Ga on Al's site next to N on O's site in α-Al2O3 (R-3c) (charge +2, C1 symmetry, atom: the defect's N, with 1 O and 3 Al as neighbours) was studied in PBEsol at r²SCAN's lattice, where its ω_E (stiffest axis, all other atoms clamped) equals 697 cm^-1.

Ni in an interstitial position complexed with a substitutional S impurity (Ni_i–S_Si) in silicon (charge +2, C1 symmetry, atom: the defect's S, with 1 Ni and 4 Si as neighbours) was studied in PBEsol at r²SCAN's lattice, where its highest single-atom vibrational wavenumber in a 64-site cell with one k-point and all other atoms frozen equals 321 cm^-1.

A Li atom occupying a Hf lattice site (Li_Hf) in m-hafnium oxide (charge -3, C1 symmetry, atom: the defect's Li, with 4 O as neighbours) was studied in PBEsol at r²SCAN's lattice, where its ω_E (stiffest axis, all other atoms clamped) equals 379 cm^-1.

Within r2SCAN, Mg on B's site next to interstitial H in h-BN (P63/mmc) (at the measured lattice, charge +1, C1 but nearly Cs symmetry, atom: the defect's H, with 1 N and 1 Mg as neighbours) is found to have an ω_E (stiffest axis, all other atoms clamped) of 3321 cm^-1, a second-highest vibrational wavenumber from the single-atom partial Hessian (all other atoms frozen) of 1190 cm^-1 and an Einstein wavenumber along the softest principal axis (all other atoms fixed) of 938 cm^-1.